First-principles data

Within DFT-LDA, trigonal Ga2Sn2Te5 in P-3m1, no. 164 (remark: doubtful) is found to have a density of states within about 0.2 eV of the Fermi level of 0.438 states/eV per atom. tetragonal MnRuSn4 in I422, no. 97 was studied in GGA-PBE, where its volume equals 20.1 Å³ per atom. Within GLLB-SC, trigonal BeCd4Se2Te4Zn in P3m1, no. 156 is found to have a hole mass (harmonic mean over directions) of 0.279 m_e. Within GGA-PBE, a 2D sheet of Au2S4SiZn is found to have a mean distance to the nearest neighbour of 2.236 Å, a height between the outermost atoms of 4.895 Å, a lattice constant a of 6.440 Å, a lattice constant b of 7.509 Å and a mean distance from the Zn site to its 6 nearest neighbours of 2.594 Å. hexagonal CaCdSb in P-62m, no. 189 was studied in PBE+D3(BJ), where its calculated band gap equals 0.00 eV. Within GLLB-SC, Mg2SSe in P3m1 is found to have a calculated band gap of 5.30 eV. orthorhombic ordered W0.25Mo0.75S2 in Pmm2, no. 25 (+3% biaxial strain in (010), no Poisson relaxation) was studied in DFT-LDA, where its hole mass (harmonic mean over directions) equals 0.666 m_e. Within optB88-vdW, BN in P-6m2 (+2% biaxial strain in the (0001) plane) is found to have an energy relative to the unstrained cell of 22.72 meV/atom and a mean in-plane stress, positive in tension of 19.71 GPa. MoSSe in P63mc (-0.8% uniaxial strain along [1-100]) was studied in GFN1-xTB (tight binding) (remark: doubtful: it relaxed to a cell whose proportions differ from the given one's by over 8%), where its hole mass (harmonic mean over directions) equals 1.289 m_e, its energy relative to the unstrained cell equals 0.486 meV/atom and its uniaxial stress, positive in tension equals -1.033 GPa. tetragonal BaO6SrZr2 in I-42m, no. 121 was studied in DFT-LDA (remark: doubtful: it includes the strain energy of another functional's geometry), where its formation energy equals -3.70 eV per atom. Within Stillinger-Weber (force field), rhombohedral Hg2S6TeZn5 in R3m, no. 160 is found to have a volume of 22.6 Å³ per atom. BiBPAs in R3m was studied in r²SCAN, where its formation energy equals 0.31 eV per atom. tetragonal ordered Hf0.5Zr0.5O2 in P-4m2, no. 115 (at 4 GPa) was studied in CHGNet 0.3.0 (machine-learned potential), where its lowest optical phonon at the zone centre (negative if imaginary) equals -56.96 cm⁻¹. Within GGA-PBE, tetragonal Al2CaO6Sr in P4/mmm, no. 123 (-1.5% uniaxial deformation along [001]) is found to have a lattice constant a of 5.391 Å, a lattice constant c of 3.733 Å, a density of 4.250 g/cm³, a mean distance to the nearest neighbour of 2.043 Å, a shortest distance from O to its first shell of neighbours of 1.866 Å and a longest distance from O to its first shell of neighbours of 1.906 Å. trigonal AsB2N in P3m1, no. 156 was studied in PET-OMat-S (machine-learned potential), where its elastic constant C44 equals 107.0 GPa. Within RPBE, rhombohedral BiInMn2O6 in R3, no. 146 is found to have a largest spin moment on one atom of 3.499 μB.